CH<sub>2</sub>CC(O)O adsorbed on the Ir(100) surface
functional: optB88-vdW//rev-vdW-DF2
remark: the same calculation in rev-vdW-DF2 missed its lab check
formation energy referenced to gas-phase CH<sub>4</sub>, H<sub>2</sub>O and H<sub>2</sub>: 3.08 eV

interstitial O near the interface of amorphous SiO2 on amorphous InGaZnO4 (model 2), 6.3 Å into the amorphous InGaZnO4 from interface 2, bonded to 1 Ga + 1 In + 1 Zn at charge +2, bonded to 1 Ga + 1 In + 1 Zn at charge -2, Fermi level at the VBM of amorphous InGaZnO4, against O2 molecules
functional: hybrid DFT (HSE06)
remark: one site in one model; the defect moves or rebonds away from this site; not checked against measurements
E<sub>f</sub> (q = 0): 1.10 eV

single Si vacancy in the near-interface region of HfO<sub>2</sub> on (001)-oriented Si, 3.0 Å into the Si from interface 2, the lower (001) face of Si against HfO2, at a site bonded to 4 Si, Fermi level at the VBM of Si, against Si
functional: DFT (r2SCAN)
remark: one site in one model; not converged with the cell's size; not checked against measurements
E<sub>f</sub> (q = +2): 3.90 eV

Al vacancy near the interface of Al<sub>0.25</sub>Ga<sub>0.75</sub>N strained in-plane to the GaN(0001) lattice, 6.1 Å into the Al0.25Ga0.75N from interface 2, the N face, (000-1), of GaN against Al0.25Ga0.75N, at a site bonded to 4 N, Fermi level at the VBM of GaN, against fcc Al
functional: DFT (r2SCAN)
remark: one site in one model; the defect moves or rebonds away from this site; not checked against measurements
E<sub>f</sub> (q = +4): 9.63 eV
E<sub>f</sub> (q = +3): 9.10 eV
E<sub>f</sub> (q = +2): 9.46 eV

Ni(CH<sub>3</sub>C(O)CHC(CH<sub>2</sub>)O)* on Al-terminated NiAl(100)
functional: RPBE//rev-vdW-DF2
remark: the same calculation in rev-vdW-DF2 missed its lab check
E<sub>form</sub> using solid Ni and CH<sub>4</sub>, H<sub>2</sub>O and H<sub>2</sub> gases as references: 3.89 eV

Hf(NH<sub>2</sub>)(HF)F<sub>3</sub> on Hf/N-terminated HfN(100)
functional: rev-vdW-DF2
remark: this method missed its lab check; some starts fell apart, so it may be short-lived
E<sub>form</sub> using solid Hf and HF, NH<sub>3</sub> and H<sub>2</sub> gases as references: -9.48 eV

cyclo[CH2CH2CH2CH2CH2CH] adsorbed on Al/Ru-terminated RuAl(110)
functional: optB88-vdW//rev-vdW-DF2
remark: the same calculation in rev-vdW-DF2 missed its lab check
formation energy with CH<sub>4</sub>(g) and H<sub>2</sub>(g) as reference states: 3.92 eV

CNH<sub>2</sub> adsorbed on the Al/Cu-terminated (101) surface of θ-CuAl<sub>2</sub>
functional: r2SCAN+rVV10//rev-vdW-DF2
remark: the same calculation in rev-vdW-DF2 missed its lab check
formation energy referenced to gas-phase CH<sub>4</sub>, NH<sub>3</sub> and H<sub>2</sub>: 2.22 eV

interstitial oxygen near the interfaces of a Hf<sub>0.5</sub>Zr<sub>0.5</sub>O<sub>2</sub>/SiO<sub>2</sub> bilayer dielectric on Si(001), 0.3 Å into the amorphous Hf0.5Zr0.5O2 from interface 2, the first interface of SiO2 with Hf0.5Zr0.5O2, bonded to 1 Hf + 1 O + 1 Zr at charge 0, bonded to 1 Si + 1 Zr at charge -2, Fermi level at the VBM of Si, against O2 molecules
functional: HISS
remark: one site in one model; the defect moves or rebonds away from this site; not checked against measurements
E<sub>f</sub> (q = -2): -0.24 eV

N-vacancy defect near the interface between Al<sub>2</sub>SiO<sub>5</sub> and GaN(0001), 0.8 Å into the GaN from interface 2, the N face, (000-1), of GaN against Al2SiO5, at a site bonded to 3 Ga + 1 Si, Fermi level at the VBM of GaN, against N2 molecules
functional: HISS
remark: one site in one model; not converged with the cell's size; not checked against measurements
E<sub>f</sub> (q = -3): 17.07 eV

CH<sub>2</sub> on Ru(10-15) with 7.4 preadsorbed CH<sub>3</sub> per nm², surface cell area 1.35 nm²
functional: RPBE//rev-vdW-DF2
remark: the same calculation in rev-vdW-DF2 missed its lab check on clean surfaces
formation energy with CH<sub>4</sub>(g) and H<sub>2</sub>(g) as reference states: 1.65 eV
change in adsorbate binding energy from the clean surface (positive = weakened, negative = strengthened): 0.80 eV

interstitial O near the interface of amorphous HfO2 on amorphous InGaZnO4, 4.5 Å into the amorphous InGaZnO4 from interface 2, bonded to 2 O at charge +2, bonded to 1 In + 2 Zn at charge -2, Fermi level at the VBM of amorphous InGaZnO4, against O2 molecules
functional: DFT (r2SCAN)
remark: one site in one model; not converged with the cell's size; not checked against measurements
E<sub>f</sub> (q = +1): 0.72 eV

CHOH adsorbed on Rh(111) precovered with 2.5 Me-amd per nm², 1.57 nm² cell, Me-amd: N,N'-dimethylacetamidinate
functional: rev-vdW-DF2
remark: this method missed its lab check on clean surfaces
formation energy referenced to gas-phase CH<sub>4</sub>, H<sub>2</sub>O and H<sub>2</sub>: 1.11 eV

SiBrI<sub>2</sub> adsorbate on the Si-terminated (021) surface of ZrSi<sub>2</sub> (axis setting c < a < b)
functional: RPBE//rev-vdW-DF2
remark: the same calculation in rev-vdW-DF2 missed its lab check; some starts fell apart, so it may be short-lived
ΔE<sub>form</sub> (ref. HBr(g), SiH<sub>4</sub>(g), HI(g), H<sub>2</sub>(g)): -2.07 eV

single Si vacancy in the near-interface region of Si<sub>2</sub>N<sub>2</sub>O on (001)-oriented Si, 0.9 Å into the Si from interface 2, at a site bonded to 1 N + 1 O + 2 Si, Fermi level at the VBM of Si, against Si
functional: hybrid DFT (HSE06)
remark: one site in one model; a broken-symmetry spin state; not checked against measurements
E<sub>f</sub> (q = 0): 2.69 eV

interstitial H in the GeO<sub>2</sub>/Ge(111) interface region, 5.8 Å into the amorphous GeO2 from interface 1, bonded to 1 O at charge +1, bonded to 1 O at charge -1, Fermi level at the VBM of Ge, against H2 molecules
functional: DFT (r2SCAN)
remark: one site in one model; includes a wider rearrangement of the stack; the H stays a proton, with its electrons on the stack's own atoms; not checked against measurements
E<sub>f</sub> (q = -1): 1.17 eV

RuH(PF<sub>3</sub>) adsorbed on Ru/Si-terminated CsCl-type RuSi(110) precovered with 12.3 Si per nm², surface cell area 0.97 nm²
functional: r2SCAN+rVV10//rev-vdW-DF2
remark: the same calculation in rev-vdW-DF2 missed its lab check on clean surfaces; the surface itself rearranges
E<sub>form</sub> using solid Ru and HF, PH<sub>3</sub> and H<sub>2</sub> gases as references: -3.96 eV
change in adsorbate binding energy from the clean surface (positive = weakened, negative = strengthened): -1.58 eV

interstitial O in amorphous In-Ga-Zn oxide (In:Ga:Zn = 1:2:1), at a site where it rests at charge 0 as a peroxide ion, with O bonded to In at 2.11 Å, In at 2.21 Å, and O bonded to Zn at 2.03 Å, Zn at 2.21 Å, In at 2.25 Å, Fermi level at the conduction band minimum, against ½O2
functional: hybrid DFT (HSE06)
remark: a learned potential made the glass; not checked against measurements, and a related check on crystals missed; one site in one model
E<sub>f</sub> (q = 0): 0.57 eV
E<sub>f</sub> (q = -2): -0.97 eV

F on O's site in amorphous In-Ga oxide (In:Ga = 1:1), mean over sites, Fermi level at the conduction band minimum, against ½F2 and ½O2
functional: hybrid DFT (HSE06)
remark: a learned potential made the glass; not checked against measurements; some sites trap no further electrons
E<sub>f</sub> (q = +1): -0.76 eV

F_O defect in a-In-Zn-O (In/Zn = 1/3), site-averaged, E<sub>F</sub> at the CBM, relative to ½F<sub>2</sub> and ½O<sub>2</sub>
functional: hybrid DFT (HSE06)
remark: a learned potential made the glass; not checked against measurements; some sites trap no further electrons
E<sub>f</sub> (q = +1): -1.22 eV

interstitial H near the Al<sub>2</sub>O<sub>3</sub>/Al<sub>0.25</sub>Ga<sub>0.75</sub>N(0001) interface, 4.8 Å on the Al<sub>2</sub>O<sub>3</sub> side of interface 1 (Ga-face Al<sub>0.25</sub>Ga<sub>0.75</sub>N(0001)/a-Al<sub>2</sub>O<sub>3</sub>), bonded to 1 O at charge +1 and 1 Al at charge -1, E<sub>F</sub> = VBM(Al<sub>0.25</sub>Ga<sub>0.75</sub>N), reservoir: H<sub>2</sub> molecules
functional: hybrid DFT (HSE06)
remark: one site in one model; the H stays a proton, with its electrons on the stack's own atoms; not checked against measurements
E<sub>f</sub> (q = 0): 1.95 eV

substitutional C at the Si site near the interface between SiO<sub>2</sub> and the polar faces of 4H-SiC, 5.2 Å into the amorphous SiO2 from interface 2, the C face, (000-1), of 4H-SiC against SiO2, at a site bonded to 4 O, Fermi level at the VBM of 4H-SiC, against graphite and Si
functional: HISS
remark: one site in one model; not converged with the cell's size; not checked against measurements
E<sub>f</sub> (q = -2): 16.82 eV

Cu(cyclo[CCHCHCHCH]) adsorbed on Al/Cu-terminated η2-CuAl(001) (axes b < c < a)
functional: RPBE//rev-vdW-DF2
remark: the same calculation in rev-vdW-DF2 missed its lab check
formation energy referenced to solid Cu and gas-phase CH<sub>4</sub> and H<sub>2</sub>: 6.86 eV

Si_Al near the a-Al<sub>2</sub>O<sub>3</sub>/a-InGaZn<sub>4</sub>O<sub>7</sub> interface, 2.0 Å into the amorphous Al2O3 from interface 1, at a site bonded to 4 O, Fermi level at the VBM of amorphous InGaZn4O7, against Si and fcc Al
functional: HISS
remark: one site in one model; not converged with the cell's size; a hybrid's energy for a metal is a doubtful reference; not checked against measurements
E<sub>f</sub> (q = +1): -2.32 eV